DFT results

| Crystal | Symmetry | Case | Functional | Remark | Result | lab value |
|---|---|---|---|---|---|---|
| SrZrO$_2$Te | P4mm | - | DFT (PBEsol) | without LO-TO splitting | highest optical phonon frequency at Γ 447 1/cm | - |
| Ta$_2$Se$_5$ | C2/c | - | SevenNet-l3i5+D3(BJ) (machine-learned potential) | - | V/N 23 Å³/atom | - |
| BaO | P6$_3$mc | - | r2SCAN+D3(BJ)-ATM | - | low-frequency dielectric constant 15 | BaO (rocksalt, Fm-3m): static permittivity = 34 |
| Cs$_3$Ag$_3$Sb$_2$ | R$\bar{3}$m | - | DFT (PBEsol) | - | low-frequency dielectric constant 14 | - |
| Ge$_4$STe$_3$ | C2/m | - | r2SCAN meta-GGA | - | calculated band gap E$_g$ 0.3 eV | - |
| CaPdAg$_4$ | F$\bar{4}$3m | +1% biaxial strain in the (111) plane, other dimensions held | r2SCAN meta-GGA | - | mean nearest-neighbour (NN) spacing 2.890 angstrom; minimum first-shell distance around Ca 3.220 angstrom; maximum first-shell bond length around calcium 3.373 angstrom | - |
| Ga3AlPBi3 | Pmm2 | on the lattice of Ga3AlPSb3 | HSE06 hybrid DFT | - | calculated band gap E$_g$ 0.0 eV | - |
| Sc$_4$Zr | I4/m | - | DFT (PBEsol) | without LO-TO splitting | highest optical phonon frequency at Γ 215 1/cm | - |
| ZrAuGa | F$\bar{4}$3m | - | DFT (PBEsol) | - | m$_e$* 0.36 m0 | - |
| Ba$_2$SrSnO | P4/mmm | - | r2SCAN meta-GGA | - | V/N 31 Å³/atom | - |
| MoWF$_{10}$ | P$\bar{1}$ | - | rVV10 | - | total magnetic moment per atom 0.2 μB/atom | - |
| SrCaO$_2$ | P4/mmm | - | r2SCAN meta-GGA | - | ρ 4.223 g/cm^3; mean nearest-neighbour (NN) spacing 2.502 angstrom; unit cell dimension a 3.542 angstrom; cell parameter along the c axis 5.005 angstrom; shortest Ca–X distance (X any atom) 2.502 angstrom | - |
| CuAgZnSiS$_4$ | I$\bar{4}$ | - | PET-OMAD-S (machine-learned potential) | - | heat of formation -0.5 eV/atom | - |
| YZrBi | P4/nmm | - | r2SCAN meta-GGA | - | density of states within about 0.2 eV of the Fermi energy 0.803 states/eV per atom | - |
| tetragonal perovskite BaTiO$_3$ | - | -1.6% biaxial strain in the (110) plane | r2SCAN meta-GGA | - | unit cell dimension a 3.957 angstrom; cell parameter along the c axis 4.047 angstrom; ρ 6.113 g/cm^3; mean nearest-neighbour (NN) spacing 2.082 angstrom; minimum first-shell distance around Ti 1.840 angstrom | unstrained BaTiO3 (perovskite, P4mm): density = 6.02 g/cm³; unstrained BaTiO3 (tetragonal, P4mm): a = 3.98, c = 4.018 Å |
| CsLiPdH$_2$ | I4mm | - | PET-MAD-S 1.6 (machine-learned potential) | without LO-TO splitting | highest optical phonon frequency at Γ 1824 1/cm | - |
| Ba$_4$TeSe$_3$ | R$\bar{3}$m | - | r2SCAN+D4 | - | lowest q = 0 optical phonon frequency ν$_{opt}$ (minus sign if imaginary) 47.17 1/cm; ⟨ε$_∞$⟩ 4.956; long-wavelength index of refraction (isotropic average) 2.226; refractive index difference n$_e$ − n$_o$ -0.005 | - |
| Nb2Ga | I4/mmm | - | DFT (PBEsol) | - | V/N 17 Å³/atom | - |
| BaSrSi | F$\bar{4}$3m | - | DFT-LDA | - | bulk elastic modulus 27 GPa | - |
| CsRbInGaO4 | I-4 | at 6 GPa | MN15-L | - | calculated lowest direct bandgap 3.261 eV | - |
| Rh$_3$NiGa$_2$ | P$\bar{3}$m1 | +2.25% shear strain between [0001] and [11-20] | DFT (PBEsol) | - | lowest q = 0 optical phonon frequency ν$_{opt}$ (minus sign if imaginary) 102.0 1/cm | - |
| A15 V3Au | Pm-3n | - | OFR2 | doubtful: the average over energy may be far from the value at the Fermi level itself, and can even change the other way | density of states within about 0.2 eV of the Fermi energy 1.701 states/eV per atom | - |
| CsRbTeSe | P3m1 | - | RPA@r2SCAN | - | heat of formation -1.1 eV/atom | - |
| NbW3 | Immm | - | r2SCAN meta-GGA | - | ρ(300 K) 4 μΩ·cm | - |